## Na3V2Mn2H12 (space group P-4)
r²SCAN+rVV10 results
remark: the magnetic order is undecided
maximum atomic magnetic moment μ_max: 3.49 μB
saturation magnetization: 0.89 T
abs(P(EF)): 100 %
ferromagnetic stabilization energy relative to the lowest competing magnetic order: 0.0 meV per magnetic atom

## calcium copper oxide CaCu₃O₄ (space group No. 123)
r²SCAN+U results
maximum atomic magnetic moment μ_max: 0.68 μB
saturation magnetization: 0.00 T
ferromagnetic stabilization energy relative to the lowest competing magnetic order: -117.4 meV per magnetic atom

## lanthanum cobalt carbide La₃Co₂C₃ (space group No. 14)
r2SCAN results
maximum atomic magnetic moment μ_max: 0.72 μB
saturation magnetization: 0.00 T
abs(P(EF)): 0.00 %
ferromagnetic stabilization energy relative to the lowest competing magnetic order: -13 meV per magnetic atom

## LiAgFeNbO₅ (space group No. 5)
r2SCAN results
maximum atomic magnetic moment μ_max: 3.58 μB
saturation magnetization: 0.00 T
ferromagnetic stabilization energy relative to the lowest competing magnetic order: -378 meV per magnetic atom

## Ti-Mo-Mn compound Ti₃MoMn₄ (space group No. 229)
r2SCAN results
maximum atomic magnetic moment μ_max: 0.96 μB
saturation magnetization: 0.15 T
abs(P(EF)): 60 %

## ZrFe5Ge (space group P4/nmm)
r2SCAN results
maximum atomic magnetic moment μ_max: 2.87 μB
saturation magnetization: 1.57 T
abs(P(EF)): 48 %
ferromagnetic stabilization energy relative to the lowest competing magnetic order: 29 meV per magnetic atom

## BiCrGeO₅ (space group No. 58)
r²SCAN+U+rVV10 results
maximum atomic magnetic moment μ_max: 2.39 μB
saturation magnetization: 0.00 T
ferromagnetic stabilization energy relative to the lowest competing magnetic order: -16 meV per magnetic atom

## HfMnSiH (space group No. 129)
r2SCAN results
maximum atomic magnetic moment μ_max: 2.26 μB
saturation magnetization: 0.55 T
abs(P(EF)): 1 %
ferromagnetic stabilization energy relative to the lowest competing magnetic order: 22 meV per magnetic atom

## NiGeRuO₅ (space group No. 2)
r²SCAN+U results
maximum atomic magnetic moment μ_max: 1.66 μB
saturation magnetization: 0.29 T

## CsMnIO₆ (space group No. 11)
r²SCAN+U results
remark: the magnetic order is undecided
maximum atomic magnetic moment μ_max: 2.65 μB
saturation magnetization: 0.27 T
abs(P(EF)): 69 %
ferromagnetic stabilization energy relative to the lowest competing magnetic order: 0.0 meV per magnetic atom

## terbium manganese oxide Tb₂Mn₂O₅ (space group No. 8)
r2SCAN results
remark: 4f moments left out
maximum atomic magnetic moment μ_max: 4.04 μB
saturation magnetization: 0.00 T
ferromagnetic stabilization energy relative to the lowest competing magnetic order: -75 meV per magnetic atom

## FeCN₃H₆S₂ (space group No. 2)
r²SCAN+rVV10 results
maximum atomic magnetic moment μ_max: 3.27 μB
saturation magnetization: 0.00 T
ferromagnetic stabilization energy relative to the lowest competing magnetic order: -578 meV per magnetic atom